1. SnPbCs2I3Cl3 in No. 47: PBE (remark: doubtful: the cell and its end members may not have kept one structure) alloy formation enthalpy from the P4/mmm parent compounds Cs2PbSnCl6 and Cs2PbSnI6 30.63 meV atom⁻¹